Calculated properties

Cs2BaMgI2Br4 [I4/mmm] / HSE06 / calculated bandgap: 4.9 eV
ScRuGe [P-62m, hexagonal] / GGA-PBEsol / calculated bandgap: 0.0 eV
Pd9In2Sn [P-3m1, trigonal] / HISS / calculated bandgap: 0.0 eV
TaMoSi [Fmmm, orthorhombic] / r²SCAN / calculated bandgap: 0.0 eV
Ta3NbSe8 [R-3m] / LDA / calculated bandgap: 0.0 eV
NiPtAu8 [P4/m] / HISS / calculated bandgap: 0.0 eV
HgIn2SnI4 [C2/m, monoclinic] / RS-DDH / calculated bandgap: 1.7 eV
MgHf2C [P6_3/mmc, hexagonal], lattice parameters set to MgTi2C values / HSE06 / calculated bandgap: 0.0 eV
Nb2TiMo4 [R3m, rhombohedral] / HSEsol / calculated bandgap: 0.0 eV
Ga3SbNAs3 [Pmm2, orthorhombic], lattice parameters set to Ga3AlNAs3 values / r2SCAN+SOC / calculated bandgap: 0.0 eV
InGa7P8 [R3m, rhombohedral] / HSE12s / calculated bandgap: 1.9 eV
CaAuZn2Sn [I4mm, tetragonal] / r²SCAN / calculated bandgap: 0.0 eV
AuSnSb [P3m1, trigonal], at p = 3 GPa / HSE06 / calculated bandgap: 0.0 eV
MgCdSeS [I4_1md, tetragonal] / GGA-PBEsol / calculated bandgap: 0.5 eV
In5Al2As4P3 [R3m, rhombohedral] / HSE06 / calculated bandgap: 1.1 eV
BiSeO [I4/mmm, tetragonal], at p = 4 GPa / N12-SX / calculated bandgap: 1.2 eV
Cs2AgBr [P4/mmm, tetragonal], lattice parameters set to Cs2AgI values / GW (G₀W₀@r2SCAN) / calculated bandgap: 2.1 eV
Ba3HfTiSnO9 [P3m1, trigonal] / HSE06 / calculated bandgap: 4.6 eV
Fe2NiPd [Cmmm, orthorhombic] / MS0 / calculated bandgap: 0.0 eV
CsPdO6Cl [P312] / HSE06 / calculated bandgap: 3.3 eV
CaIn2Ge2 [P-3m1, trigonal] / HSE06 / calculated bandgap: 0.0 eV
CaAg2GeS4 [I222, orthorhombic] / LDA / calculated bandgap: 0.0 eV
Ni3Ag3O4 [R-3m, rhombohedral] / HSE06 (remark: doubtful: the cell isn't fully relaxed) / calculated bandgap: 0.0 eV
Th3P4-type trititanium tetranitride / DD-RSH-CAM / calculated bandgap: 1.0 eV; vs experiment: Ti3N4 (phase not stated): optical gap 0.93 eV